Calculated properties

- WMoSe2Te2 [P-6m2], +0.75% uniaxial strain along [1-100]: rVV10 lowest optical phonon frequency at Γ (imaginary shown as negative) 21.35 cm^-1
- chalcopyrite zinc tin antimonide, 1 GPa: MACE-MPA-0 (machine-learned potential) lowest optical phonon frequency at Γ (imaginary shown as negative) 40.21 cm^-1
- tetragonal ordered Hf<sub>0.5</sub>Ti<sub>0.5</sub>O<sub>2</sub> [I-4m2, no. 119]: SevenNet-l3i5 (machine-learned potential) lowest optical phonon frequency at Γ (imaginary shown as negative) -125.6 cm^-1
- HfGeO4 [Cmmm], +2% biaxial strain in the (001) plane, other dimensions held: LDA lowest optical phonon frequency at Γ (imaginary shown as negative) 142.6 cm^-1, mean high-frequency relative permittivity 4.732, n<sub>∞</sub> (orientational average) 2.175
- monoclinic Mg<sub>2</sub>SnSiO<sub>6</sub> [Cm, no. 8]: rigid-ion Morse (force field) (remark: doubtful: it relaxed to a cell whose proportions differ from the given one's by over 8%) lowest optical phonon frequency at Γ (imaginary shown as negative) -116.9 cm^-1
- CuPt-ordered Ga2PAs [R3m]: GFN1-xTB (tight binding) lowest optical phonon frequency at Γ (imaginary shown as negative) 58.81 cm^-1
- rhombohedral strontium aluminum tin oxide (SrAl<sub>2</sub>SnO<sub>6</sub>) [R32, no. 155]: MACE-MPA-0+D3(BJ) (machine-learned potential) lowest optical phonon frequency at Γ (imaginary shown as negative) -241.1 cm^-1
- CeFeCoGe2 [I-4m2]: PET-OMat-S (machine-learned potential) lowest optical phonon frequency at Γ (imaginary shown as negative) 103.7 cm^-1
- rhombohedral lead tin mercury sulfide (Pb<sub>2</sub>SnHg<sub>2</sub>S<sub>5</sub>) [R3m, no. 160]: PET-MAD-S 1.6 (machine-learned potential) lowest optical phonon frequency at Γ (imaginary shown as negative) -55.69 cm^-1
- cubic intermetallic AgAu<sub>2</sub>Ga [F-43m, no. 216]: PET-MAD-S 1.6 (machine-learned potential) lowest optical phonon frequency at Γ (imaginary shown as negative) 77.91 cm^-1
- trigonal ordered Ga<sub>0.5</sub>Al<sub>0.5</sub>Sb [P3m1, no. 156]: PBE+D3(BJ) lowest optical phonon frequency at Γ (imaginary shown as negative) 40.48 cm^-1
- trigonal ordered In<sub>0.5</sub>Ga<sub>0.5</sub>N [P3m1, no. 156], +1.5% biaxial strain in (10-10), no Poisson relaxation: GFN1-xTB (tight binding) lowest optical phonon frequency at Γ (imaginary shown as negative) 80.42 cm^-1
- monoclinic intermetallic PdAg<sub>3</sub>Cu<sub>2</sub>Sn<sub>2</sub> [Pm, no. 6]: PET-OMat-S (machine-learned potential) lowest optical phonon frequency at Γ (imaginary shown as negative) 53.09 cm^-1
- CsMgF3 [Pm-3m]: LDA lowest optical phonon frequency at Γ (imaginary shown as negative) 163.5 cm^-1, mean high-frequency relative permittivity 2.547, n<sub>∞</sub> (orientational average) 1.596, optical anisotropy Δn (n<sub>e</sub> − n<sub>o</sub>) 0.000
- zincblende gallium phosphide, ε<sub>biax</sub> = -1% in the (001) plane: PBEsol+D3(BJ) lowest optical phonon frequency at Γ (imaginary shown as negative) 380.5 cm^-1
- tetragonal ordered Al<sub>0.5</sub>Ga<sub>0.5</sub>P [P-4m2, no. 115], [110] axis strained by -2.25%, remaining dimensions unchanged: LDA lowest optical phonon frequency at Γ (imaginary shown as negative) 111.1 cm^-1